Simulation summary

1. germanium-doped AlAs (F-43m) with a dopant concentration of 6.8×10²⁰ atoms/cm³ (3.12% of the aluminum replaced), periodic charge-neutral doping, pristine r2SCAN lattice constants, SOC not included: r2SCAN meta-GGA (remark: not checked against measurements) calculated mean position of the majority-spin Ge s level in the band gap with respect to the valence band top 1.68 eV, calculated minimum energy of the majority-spin Ge s impurity band in the band gap, measured from the valence-band edge 1.42 eV, calculated upper edge of the majority-spin Ge s in-gap level relative to the VBM 1.77 eV, filling of the majority-spin Ge s level in the gap 85 %, Ge site projection of the spin-majority Ge s-derived gap state 30 %